Formula	Case	Theory	Remark	Excess stress per face along the cell's 2.90 Å edge (positive if tensile) [N/m]	Excess stress per face perpendicular to the cell's 2.90 Å edge (positive if tensile) [N/m]	Magnitude of the shear excess stress per face along the cell's 2.90 Å edge [N/m]
free-standing Al2O3(-201) (θ parent phase, C2/m, thickness of 2 cation layers)	Miller indices referred to a 11.8 × 2.9 × 5.6 Å cell, clean surface	r2SCAN+rVV10	not checked against measurements; the film left that phase as it relaxed, and what it became depends on the search	1.44	-0.99	0.00